Calculated properties

When Ca2SrBN3 in P4/mmm, no. 123 is calculated with DFT-HSE06, the calculated lowest direct bandgap is 0.92 eV.